First-principles data

| Formula | System | Method | r_min(Mn–N), charge state q = +2 [Å] | off-center distance of the Mn dopant, charge state +2 [Å] | r_min(Mn–N), charge state q = +1 [Å] | off-center distance of the Mn dopant, charge state +1 [Å] | r_min(Mn–N), charge state q = 0 [Å] | off-center distance of the Mn dopant, charge state 0 [Å] |
|---|---|---|---|---|---|---|---|---|
| wurtzite InN | Mn at the In position (Mn(In)) | DD-RSH-CAM | 1.95 | 0.01 | 1.97 | 0.01 | 2.00 | 0.04 |